Calculated properties

At the TASK on r²SCAN geometries level, zinc-blende SiC (3C, F-43m) with 3.7% Al substitution on the C sublattice (1.8×10²¹ dopants/cm³) (non-SOC calculation, ordered array of neutral impurities, host at its undoped r2SCAN lattice constants) (remark: not checked against measurements) shows a conduction-band shift ΔEc relative to the undoped crystal, aligned at the host cores of 0.043 eV, a band-unfolding weight of the CBM state of 92 %, a proportion of the CBM wavefunction residing on Al of 4.4 % and a conduction band edge spin splitting (minority minus majority) of 0.038 eV.